Simulation summary

Calculations on the elementary step RuH2(PF3)* → RuH2* + PF3* on RuAl(110) with mixed Al/Ru termination with harmonic transition-state theory on RPBE//rev-vdW-DF2 (remark: a ligand is bound by another atom than usual; the saddle has no imaginary mode on a rigid slab) yield a log10 of the rate constant of the forward reaction in s⁻¹ at 200 °C of 12.5, a log10 of the rate constant of the forward reaction in s⁻¹ at 300 °C of 12.6 and a log10 of the rate constant of the forward reaction in s⁻¹ at 400 °C of 12.7.
With harmonic transition-state theory on r²SCAN+rVV10//rev-vdW-DF2, we obtain for Ta(CH3)3(NH3)Cl2* → Ta(CH3)3Cl2* + NH3* on TaN(10-11) (ε phase, N-term.) (remark: the same calculation in rev-vdW-DF2 missed its lab check on barriers) a log10 of the rate constant of the forward reaction in s⁻¹ at 200 °C of 9.2, a log10 of the rate constant of the forward reaction in s⁻¹ at 300 °C of 10.3, a log10 of the rate constant of the forward reaction in s⁻¹ at 400 °C of 11.0 and a log10 of the reverse rate constant in s⁻¹ at 300 °C, per site at unit coverages of -1.4.
With harmonic transition-state theory on optB88-vdW//rev-vdW-DF2, we obtain for the reaction H2* → 2 H* on Mo(321) precovered with 7.2 Br per nm² (1.11 nm² cell) (remark: the same calculation in rev-vdW-DF2 missed its lab check on clean surfaces' barriers) a log10 of the rate constant of the forward reaction in s⁻¹ at 200 °C of 12.4, a log10 of the rate constant of the forward reaction in s⁻¹ at 300 °C of 12.5, a log10 of the rate constant of the forward reaction in s⁻¹ at 400 °C of 12.6, a log10 of the reverse rate constant in s⁻¹ at 300 °C, per site at unit coverages of 2.1 and a log10 of the reactive sticking probability at 300 °C, assuming no blocking by the layer of -1.1.
Calculations on the SiCl3* → SiCl2* + Cl* step on Ni-terminated δ-Ni2Si(100), indexed with b < a < c, at an Si precoverage of 13.4 nm⁻² (surface cell area 1.05 nm²) with harmonic transition-state theory on RPBE//rev-vdW-DF2 (remark: the surface itself rearranges; the barrier may be too high, as the path starts above the reactants' lowest state; the saddle has no imaginary mode on a rigid slab) yield a log10 of the rate constant of the forward reaction in s⁻¹ at 200 °C of 3.7, a log10 of the rate constant of the forward reaction in s⁻¹ at 300 °C of 5.2 and a log10 of the rate constant of the forward reaction in s⁻¹ at 400 °C of 6.2.
With harmonic transition-state theory on rev-vdW-DF2, we obtain for the reaction Ir(C2H4)2(Cp)* → Ir(C2H4)2* + (Cp)* on Ir(100) (remark: this method missed its lab check on barriers; DFT didn't follow the whole path) a log10 of the rate constant of the forward reaction in s⁻¹ at 200 °C of 10.4, a log10 of the rate constant of the forward reaction in s⁻¹ at 300 °C of 10.7, a log10 of the rate constant of the forward reaction in s⁻¹ at 400 °C of 10.9 and a base-10 logarithm of the reactive sticking coefficient at 300 °C of 0.0.
With harmonic transition-state theory on rev-vdW-DF2, we obtain for the reaction Ru(dmbd)(CO)3* → Ru(CO)3* + dmbd* on Ru(10-15) precovered with 11.8 H per nm² (1.69 nm² cell, dmbd: 2,3-dimethylbutadiene) (remark: this method missed its lab check on clean surfaces' barriers; an adsorbed state may be short-lived; it may split as it lands; DFT didn't follow the whole path; may be too fast, as any rise to the separated fragments isn't counted) a log10 of the rate constant of the forward reaction in s⁻¹ at 200 °C of 4.4, a log10 of the rate constant of the forward reaction in s⁻¹ at 300 °C of 5.6 and a log10 of the rate constant of the forward reaction in s⁻¹ at 400 °C of 6.5.
Calculations on WOCl4* dissociation into WOCl3* and Cl* on the Si-terminated (112) surface of tetragonal WSi2 with 5.6 preadsorbed I atoms per nm² (surface cell area 1.24 nm²) with harmonic transition-state theory on r²SCAN+rVV10//rev-vdW-DF2 (remark: the same calculation in rev-vdW-DF2 missed its lab check on clean surfaces' barriers; the surface itself rearranges; the layer rearranges into a higher form than its reference, and a lower one may exist; the layer has a lower arrangement that the search missed; the barrier may be too high, as the path starts above the reactants' lowest state; the saddle has no imaginary mode on a rigid slab; may include a further rebuilding of the surface; may be too fast, as any rise to the separated fragments isn't counted) yield a log10 of the rate constant of the forward reaction in s⁻¹ at 200 °C of 4.4, a log10 of the rate constant of the forward reaction in s⁻¹ at 300 °C of 5.8 and a log10 of the rate constant of the forward reaction in s⁻¹ at 400 °C of 6.7.
With harmonic transition-state theory on rev-vdW-DF2, we obtain for cyclo[C(CH2O)CHCHCHCH]* + O* → cyclo[C(CHO)CHCHCHCH]* + OH* on Rh(100) (remark: this method missed its lab check on barriers) a log10(kf/s⁻¹) at 200 °C, per site at unit coverages of 1.2, a log10(kf/s⁻¹) at 300 °C, per site at unit coverages of 3.3, a log10(kf/s⁻¹) at 400 °C, per site at unit coverages of 4.7 and a log10 of the reverse rate constant in s⁻¹ at 300 °C, per site at unit coverages of 0.7.
With harmonic transition-state theory on RPBE//rev-vdW-DF2, we obtain for the reaction Hf(CH3O)(MeCp)* → Hf(MeCp)* + CH3O* on Si-terminated HfSi(210) (axes b < c < a) a log10 of the rate constant of the forward reaction in s⁻¹ at 200 °C of -3.2, a log10 of the rate constant of the forward reaction in s⁻¹ at 300 °C of -0.3, a log10 of the rate constant of the forward reaction in s⁻¹ at 400 °C of 1.7 and a log10 of the reverse rate constant in s⁻¹ at 300 °C, per site at unit coverages of 5.1.
Calculations on the reaction Cu(hfac)* → Cu(CF3C(O)CC(CF3)O)* + H* on Al/Cu-terminated θ-CuAl2(101) (hfac: hexafluoroacetylacetonate) with harmonic transition-state theory on optB88-vdW//rev-vdW-DF2 (remark: the same calculation in rev-vdW-DF2 missed its lab check on barriers; the barrier may be too low, as DFT didn't follow the whole path) yield a log10 of the rate constant of the forward reaction in s⁻¹ at 200 °C of -5.6, a log10 of the rate constant of the forward reaction in s⁻¹ at 300 °C of -2.3, a log10 of the rate constant of the forward reaction in s⁻¹ at 400 °C of 0.1 and a log10 of the reverse rate constant in s⁻¹ at 300 °C, per site at unit coverages of 1.5.
With harmonic transition-state theory on rev-vdW-DF2, we obtain for the reaction SiCl4* → SiCl3* + Cl* on Si-terminated IrSi(011) (axes b < a < c) precovered with 2.5 CH2CHCH2 per nm² (surface cell area 1.57 nm²) (remark: this method missed its lab check on clean surfaces' barriers; the barrier may be too high, as the path starts above the reactants' lowest state; may be too fast, as any rise to the separated fragments isn't counted) a log10 of the rate constant of the forward reaction in s⁻¹ at 200 °C of -1.3, a log10 of the rate constant of the forward reaction in s⁻¹ at 300 °C of 1.1, a log10 of the rate constant of the forward reaction in s⁻¹ at 400 °C of 2.8 and a log10 of the reactive sticking probability at 300 °C, assuming no blocking by the layer of -11.7.
With harmonic transition-state theory on rev-vdW-DF2, we obtain for *AlH3Cl + *NiCl → *AlH2Cl + *NiHCl on Al-terminated Ni2Al3(10-11) (remark: this method missed its lab check on barriers) a log10(kf/s⁻¹) at 200 °C, per site at unit coverages of 7.6, a log10(kf/s⁻¹) at 300 °C, per site at unit coverages of 8.6, a log10(kf/s⁻¹) at 400 °C, per site at unit coverages of 9.2 and a log10 of the reverse rate constant in s⁻¹ at 300 °C, per site at unit coverages of 7.6.